First-principles data

Calculations on Co$_{3}$NiSi$_{8}$ [Cmmm, orthorhombic] (+1% (001) biaxial strain) with DFT-LDA yield a computed E$_{g}$ of 0.0 eV.